Calculated properties

With WC, we obtain for Ca4PCl5 (C2/m) (+1% uniaxial strain along [100]) a cell volume per atom of 27.2 Å3/atom.